Calculated properties

* solid C4H9F3Si (SMILES C[Si](C)(C)C(F)(F)F), crystalline molecular solid, P21/m symmetry, primitive-cell Z = 2: rev-vdW-DF2 (remark: this method missed its lab check on differences between like compounds; this functional's sublimation energies depend on the pseudopotentials) static sublimation energy without vibrational contributions 55.3 kJ/mol, enthalpy of sublimation at 298 K 50.2 kJ/mol, cohesive energy of the crystal relative to unrelaxed molecules 56.1 kJ/mol, molecular relaxation energy (gas-phase minimum minus isolated molecule at its crystal geometry) -0.8 kJ/mol